RuCp2 adsorbed on bare NiSi(010), in the setting Pnma, whose b is the shortest axis, coverage 0.89 per nm², reacted: 2 of its C on 1 Si, its Ru on 1 Si, rearranged, and in the adsorbate 1 Ru-C and 1 C-H bonds opened and 1 Ru-H bond formed
functional: vdW-DF2
remark: not checked against measurements; the thin slab distorts; the surface is metastable, as it has a lower form; other products may be lower
adsorption energy of the reacted state relative to the gas-phase molecule (negative if exothermic): -0.41 eV

gas-phase reaction WF5(OiPr) → WF5 + OiPr
functional: ωB97M-V//PBE0-D3(BJ)
remark: not checked against measurements; unsure, as CCSD(T) disagrees
bond dissociation energy at 298 K (as an enthalpy): 373.4 kJ mol⁻¹
Gibbs free energy of reaction at 298 K and 1 bar: 315 kJ mol⁻¹
Gibbs free energy of reaction at 500 K and 1 bar: 274 kJ mol⁻¹
Gibbs free energy of reaction at 700 K and 1 bar: 233 kJ mol⁻¹

InP (space group F-43m) doped with Si to 1.2×10²¹ cm⁻³ (6.25% substitution of In), periodically arranged neutral impurities, cell dimensions from r2SCAN+rVV10 for the undoped crystal, no spin-orbit interaction
functional: LAK on r2SCAN geometries
remark: not checked against measurements
number of free electrons per dopant atom: 1

amorphous oxide with a metal composition of In:Ga:Zn = 3:1:1, Zn atom (bonded to 4 O; 2.91 Å from the defect) at interstitial H (charge +1; as a hydroxyl; nearest metals In at 2.6 Å, Zn at 2.7 Å, In at 2.7 Å, Ga at 2.7 Å and In at 2.8 Å)
functional: r2SCAN
remark: such values missed their lab check; a learned potential made the glass; the sign means little, as η is near 1
⁶⁷Zn quadrupole coupling constant (C_Q): 15.8 MHz
asymmetry parameter of the nuclear quadrupole interaction: 0.99

layered hexagonal (held flat) AlN with Ca on 33.3% of the cation sites and Ta on 16.7% of the cation sites, stress-free, one quasi-random Al24Ca16Ta8N48 cell
functional: LDA
remark: not checked against measurements
energy difference from the wurtzite phase, E − E_wurtzite: 39.3 meV per formula unit

In-terminated InAs(001)/HfO2 heterostructure, mean line of the regular O atoms inside the amorphous HfO2 in a stack
functional: HSE06 ΔSCF
remark: one small model of the interface
O 1s core-level binding energy with respect to the valence band maximum of InAs, calibrated against one experimental line: 529.81 eV

unsupported 5-cation-layer ZrO2 (111) slab cleaved from the monoclinic P21/c phase, clean film held at +3% biaxial lattice strain
functional: r2SCAN+rVV10
remark: not checked against measurements
average bond length in cation layer 1 from the surface (averaged over both surfaces): 2.110 Å
average bond length in cation layer 2 from the surface (averaged over both surfaces): 2.156 Å
average bond length in cation layer 3 from the surface (averaged over both surfaces): 2.155 Å

atomic O adsorbed on fluorinated monoclinic HfO2(001), with 7.6 bridging F per nm², coverage 0.95 per nm²
functional: r2SCAN+rVV10
remark: not checked against measurements; one of several forms of this termination; the surface is metastable, as it has a lower form
adsorption energy (negative if bound): -2.00 eV
ΔE_ads relative to ½ O2(g): 0.83 eV

vacant O site in a stack of non-crystalline HfO2 between TiN(001) contacts with 5.2×10¹⁴ more O atoms per cm², 4-fold Hf-coordinated site in a-HfO2, 7.8 Å from the electrode's outermost plane at interface 1, 8.6×10¹³ cm⁻²
functional: r2SCAN
remark: one site in one model; the defect moves or rebonds away from this site; includes another atom's leaving its site; includes a wider rearrangement of the stack; a lone defect's would differ; not checked against measurements
E_form (EF = electrode Fermi level, μ referenced to molecular O2): 2.04 eV
scavenging energy to move this site's O into the electrode (negative if favourable), on an inner site of the electrode's N, which is pushed towards the interface or into it: 2.52 eV
E(O moved to nearer interface) − E(O at this site): 0.20 eV

Co (P63/mmc), H_i, FM order, global-minimum site, CN(H–Co) = 6, H2(g) reference
functional: r2SCAN on rescaled RPBE geometries
remark: this functional tends to overestimate metals' moments
dissolution energy neglecting zero-point vibrations: 0.15 eV
ZPE-corrected solution energy (ZPE from RPBE): 0.18 eV

gas-phase dissociative ionization e⁻ + CrCp2 → CrCp + Cp⁺ + 2 e⁻
functional: ωB97M-V//ωB97X-D3(BJ)
remark: not checked against measurements
thermochemical reaction threshold ΔE(0 K): 12.13 eV

amorphous oxide with a metal composition of In:Ga:Zn = 5:1:6, In atom (neighbours O at 2.08, 2.10, 2.12, 2.17 and 2.18 Å; nearest metal In at 3.09 Å; 4.69 Å from the defect) at an O vacancy (charge +1; the missing O was bonded to 4 Zn; nearest metals Zn at 1.8 Å, Zn at 1.8 Å, Zn at 1.9 Å, Zn at 2.1 Å and Ga at 3.4 Å)
functional: r2SCAN
remark: a learned potential made the glass; it may ionize in a larger cell; this form is never the stable one in HSE06
atomic s spin population ρs in the PAW sphere: 0.004 electrons
on-site p spin magnetisation within the PAW radius: 0.003 electrons
d spin density integrated over the atom's PAW sphere: 0.001 electrons

gaseous SeHF, name: fluorohydridoselenium
functional: ωB97X-D3(BJ)
interatomic distance d(Se-H): 1.469 Å
interatomic distance d(Se-F): 1.756 Å
F–Se–H angle: 94 °

gas-phase dissociative ionization e⁻ + Si(NMe2)2(OiPr) → Si(NMe2)(OiPr) + NMe2⁺ + 2 e⁻
functional: PBE0-D3(BJ)//ωB97X-D3(BJ)
remark: not checked against measurements; a ground state's spin is unsure; the ion is taken intact, though it has a lower isomer
thermochemical reaction threshold ΔE(0 K): 10.60 eV

SiC (P63mc), 1/3[2-1-10](0001) slip, 4H, shuffle-set plane, εzz = −3% (z along the plane normal, tension positive), enthalpy at the corresponding fixed σzz
functional: LDA on r2SCAN geometries
remark: not checked against measurements
γ_usf with in-plane atomic positions held fixed and relaxation along the plane normal: 4130 mJ/m²

Cu (Fm-3m), free-standing 3.04 nm thick (100) film, 17 atomic layers, 300 K, current along [001]
functional: PBEsol on rescaled r2SCAN geometries
remark: not checked against measurements
width-normalized ballistic conductance at ΔEF = -0.2 eV: 40.6 G₀/nm
width-normalized ballistic conductance at ΔEF = -0.1 eV: 41.8 G₀/nm
width-normalized ballistic conductance at ΔEF = +0.1 eV: 43.3 G₀/nm
width-normalized ballistic conductance at ΔEF = +0.2 eV: 43.5 G₀/nm

CH adsorbed on Si-terminated HfSi(210) (axes b < c < a)
functional: rev-vdW-DF2
shortest C-Si distance (adsorbate C, surface Si): 1.86 Å
shortest C-Hf distance (adsorbate C, surface Hf): 2.15 Å
C–H bond length in the adsorbate: 1.10 Å

Ni_Si at the Σ11 (113)[1-10] symmetric tilt grain boundary in CaF2-type CoSi2, Γ = 1/0.94 atoms/nm²
functional: r2SCAN
remark: not checked against measurements; the host has moments that may be an artifact; the fracture surfaces are metastable
Rice-Wang strengthening energy per solute atom (positive = strengthening, negative = embrittling), solute in its most stable site on either fracture surface: -0.27 eV
change in ideal work of separation per area, solute in its most stable free-surface site on either side: -0.05 J/m^2
solute segregation energy to the free surface of CoSi2, substitutional bulk reference, most favourable site on either fracture surface (negative favours segregation): -1.72 eV

diamond cubic Si (Fd-3m), N_i-O_i associate, charge -1, Cs symmetry, local vibrational mode: the 2nd highest of 5
functional: r2SCAN
harmonic frequency ω: 962 cm-1
harmonic mode frequency ω (64-site supercell, Brillouin zone sampled at one point): 971 cm-1
harmonic vibrational frequency with ¹⁸O substituted for ¹⁶O at the defect O atom: 957 cm-1
harmonic wavenumber after ¹⁴N → ¹⁵N isotopic substitution at the defect N atom: 937 cm-1

amorphous In-Ga-Zn oxide (In:Ga:Zn = 5:1:3), In atom (neighbours O at 2.14, 2.15, 2.15, 2.15, 2.18 and 2.46 Å; nearest metal In at 3.23 Å; 3.75 Å from the defect) at interstitial H (charge 0; as H on metal; nearest metals Zn at 1.7 Å, In at 2.7 Å, In at 2.9 Å, Zn at 2.9 Å and In at 3.5 Å)
functional: r2SCAN
remark: a learned potential made the glass; the structure isn't a minimum in HSE06; this method's Ga and In couplings were 30 to 70% too small in two measured radicals; the isotropic part lacks core polarization; this form is never the stable one in HSE06
A_iso(¹¹⁵In): -21.5 MHz
¹¹⁵In HFCC (smallest-magnitude principal component): -21.1 MHz
¹¹⁵In hyperfine coupling tensor principal component (intermediate in magnitude): -21.2 MHz
principal value of A(¹¹⁵In) with the largest magnitude: -22.1 MHz

the gas-phase dissociative ionization e⁻ + OtBu → tBu⁺ + O + 2 e⁻, parent molecule: tert-butoxyl radical
functional: B2GP-PLYP-D3(BJ)//ωB97X-D3(BJ)
remark: not checked against measurements
thermochemical reaction threshold ΔE(0 K): 10.50 eV

gaseous CuCp(PMe3)
functional: PBE0-D3(BJ)
electric dipole moment: 5.13 D
ε_HOMO: -5.38 eV
theoretical HOMO/LUMO gap, ΔEH-L: 5.00 eV
ZPVE: 518.9 kJ mol⁻¹
standard molar entropy at 298 K: 452 J/(mol K)
calculated harmonic wavenumber of the strongest IR absorption band: 783 cm-1

gas-phase reaction CCl2 → CCl + Cl
functional: a collision-limit estimate on CCSD(T)//PBE0-D3(BJ)
remark: not checked against measurements
maximum possible log10 k∞ at 200 °C, k∞ in s⁻¹: -18.5
maximum possible log10 k∞ at 300 °C, k∞ in s⁻¹: -12.4
maximum possible log10 k∞ at 400 °C, k∞ in s⁻¹: -8.1

AlIn3As4 (P-43m), Na_Al, ordered alloy, chemical potentials referenced to the elemental phases
functional: HSE06
remark: not checked against measurements
formation energy with the Fermi level at midgap: 2.69 eV
lowest-formation-energy charge state at midgap: -2 e
formation energy at the VBM for charge state 0: 2.86 eV
formation energy at the VBM for charge state -2: 3.72 eV